Simulation summary

ωB97M-V/SMD//B3LYP-D4 with no outer waters run on [Co(C7H4O3)(H2O)4] in water, octahedral, quartet, ligand bound by 1 carboxyl O and 1 phenolic O; ligand, in any protonation state: salicylate finished: partial charge on Co from IAO population analysis = 1.40 e, intrinsic atomic orbital charge on the salicylate ligand = -1.70 e, mean q_IAO per H₂O ligand = 0.08 e, charge of the most positive hydrogen atom in the intrinsic atomic orbital basis = 0.431 e, Co spin population = 2.77
ωB97M-V/SMD//B3LYP-D4 with no outer waters run on aqueous [Co(C3H4N2)2(H2O)4]³⁺, octahedral, singlet, ligand bound by 2 ring N, protonated at ring N ×2; ligand, in any protonation state: imidazole finished: partial charge on Co from IAO population analysis = 1.43 e, mean intrinsic atomic orbital charge per imidazole ligand = 0.36 e, mean q_IAO per H₂O ligand = 0.21 e, charge of the most positive hydrogen atom in the intrinsic atomic orbital basis = 0.455 e